Computed values

DD-PBE0 on HSE06 geometries predicts that the point defect Lu_Hf in m-HfO2 (charge +1, spin 1, about C1 symmetry, nucleus: Hf with 7 O at 2.04 to 2.23 Å, 2.14 Å from the atom with the most spin) (remark: a lower, rearranged state exists; the isotropic part lacks core polarization) has an isotropic ¹⁷⁷Hf hyperfine coupling a of -9.42 MHz and an axial ¹⁷⁷Hf hyperfine coupling b (A∥ = a + 2b) of -0.38 MHz.